{"compound": "an O vacancy near the interface of amorphous HfO2 on monolayer WS2", "system": "5.2 Å into the amorphous HfO2 from interface 1, at a site bonded to 4 Hf", "method": "r²SCAN+rVV10", "remark": "one site in one model; one charge is only metastable; the same calculation in HSE06 missed its lab check", "(+1/0) charge transition level above the VBM of monolayer WS2 [eV]": 1.88}